[HISS] monoclinic HfO2, Nb replacing Hf next to Si replacing Hf, overall spin moment 2 μB when the defect charge is -1, 1 μB when it is -2, metastable arrangement when it is -2 (remark: from an extrapolated curve; such barriers missed their lab check, and real ones can be far lower): non-radiative electron-capture barrier by Marcus theory, starting from charge state -1 = 0.12 eV
[DD-r²SCAN] rutile GeO2 (space group P42/mnm), N on O's site, net spin 0 μB at charge +5 and 1 μB at charge +4, in a metastable form at charge +5 (remark: it has rearranged away from the named sites; the same atoms are lower as another defect; an unsure charge correction; such barriers missed their lab check, and real ones can be far lower): non-radiative electron-capture barrier by Marcus theory, starting from charge state +5 = 1.19 eV, classical activation energy for hole capture at charge +4, from the CC diagram = 0.23 eV, Marcus activation energy for hole capture by the defect in charge state +4 = 0.22 eV
[DD-r²SCAN] HfZrO4 (space group Pc), S on O's site, on the O site with 2 Hf + 2 Zr neighbours at a mean 2.19 Å, net spin 0 μB at charge +4 and 1 μB at charge +3, in a metastable form at charge +3 (remark: it has rearranged away from the named sites; one charge is never the lowest (negative U); the carrier changes its orbital on the way; one vibration describes it poorly; an unsure charge correction; other motions may carry the capture; such barriers missed their lab check, and real ones can be far lower): non-radiative electron-capture barrier by Marcus theory, starting from charge state +4 = 0.04 eV
[HSE06 hybrid DFT] θ-Al2O3, missing Al atom, Al site in a shell of 4 O, mean radius 1.77 Å, charge states -1 and -2 with net moments of 2 μB and 1 μB respectively, the -1 state being metastable (remark: such barriers missed their lab check, and real ones can be far lower): Marcus activation energy for hole capture by the defect in charge state -2 = 0.01 eV